* alpha-Al2O3 (R-3c, no. 167), complex of Ga substituting for Al and Y substituting for Al, charge +1, spin 1/2, about C1 symmetry, nucleus: Al with 6 O at 1.83 to 1.95 Å, 1.93 Å from the atom with the most spin: r2SCAN on HSE06 geometries ²⁷Al quadrupolar coupling constant 2.78 MHz, net spin within the atom's Voronoi cell -0.004 electrons
* wurtzite AlN, complex of Ca substituting for Al and Ca substituting for Al, charge +1, spin 3/2, about C1 symmetry, nucleus: Al with 4 N at 1.86 to 1.89 Å, 1.86 Å from the atom with the most spin: r2SCAN on HSE06 geometries (remark: the ground state is unsure) ²⁷Al quadrupolar coupling constant 3.72 MHz, net spin within the atom's Voronoi cell -0.005 electrons